Task: estimate the DFT (PBEsol) result for CuZnHgBS4 in I-4.
Answer: electron effective mass 0.17 electron masses

Task: estimate the r2SCAN-L result for Sr4AsBiO in I4mm.
Answer: electron effective mass 0.27 electron masses

Q: What does HSE06 hybrid DFT give for Mg4SbPN6 in Cm?
A: The electron effective mass is 0.33 electron masses.

Task: estimate the r2SCAN meta-GGA result for SrScInSnO6 in R3.
Answer: electron effective mass 0.35 electron masses

Task: estimate the r2SCAN meta-GGA result for Cu2MnSiSe2Te2 in Fmm2.
Answer: electron effective mass 1.02 electron masses

Q: What does DFT-LDA give for ScIn2AlN4 in Amm2?
A: The electron effective mass is 0.20 electron masses.

Task: estimate the DFT (PBEsol) result for CaPdF6 in Fm-3m (remark: doubtful).
Answer: electron effective mass 1.63 electron masses

Q: What does DFT (PBEsol) give for Zn5S4Te in I-4m2?
A: The electron effective mass is 0.15 electron masses.

Task: estimate the mTASK result for BaSr2Sb2 in P-3m1.
Answer: electron effective mass 0.40 electron masses

Task: estimate the DFT (PBEsol) result for Rb2AuI in P4/mmm.
Answer: electron effective mass 0.38 electron masses

Q: What does HISS give for LaYSe4 in C2/m?
A: The electron effective mass is 0.42 electron masses.

Q: What does HSE06 hybrid DFT give for Mg2Cd4Se5Te in P3m1?
A: The electron effective mass is 0.15 electron masses.